{"formula": "LaCoNb2O7Cl", "sg": "P4/mmm", "xc": "r2SCAN", "volume [Å³ per atom]": 14.7}
{"formula": "UNi2In", "sg": "Fm-3m", "xc": "LDA", "volume [Å³ per atom]": 15.8}